HSEsol run on wurtzite InN, (10-10)-oriented surface, 9.2 Å thin film finished: E_vac − E_CBM = 4.76 eV [experiment: InN (P63mc): electron affinity = 5.8 eV (approximate)]
PBE+D3(BJ) run on monoclinic ordered W0.25Mo0.75S2 (Cm), nanosheet, 2L (remark: doubtful) finished: E_vac − E_CBM = 4.11 eV
DFT-PBEsol run on trigonal In2CS (P3m1), (11-20)-oriented surface, 5.7 Å thin film finished: E_vac − E_CBM = 4.56 eV
DFT (LDA) run on Si3C2Ge (Imm2), (100) surface, 6.5 Å film finished: E_vac − E_CBM = 4.85 eV